First-principles data

Ca at the bcc Mo Σ3(110) twist grain boundary, solute coverage of one atom per 0.84 nm² / RPBE (remark: only its sign in r2SCAN was checked against measurements) / solute-induced change in the work of separation per solute atom in the Rice-Wang model, lowest-energy site on either fracture surface (negative = embrittling): -3.64 eV
Re segregant at the Σ11 (113)[11̄0] STGB in fcc Cu, solute coverage of one atom per 0.85 nm² / RPBE (remark: only its sign in r2SCAN was checked against measurements) / ΔW_sep per solute atom (Rice-Wang), as-cleaved solute site, negative for embrittlement: 1.31 eV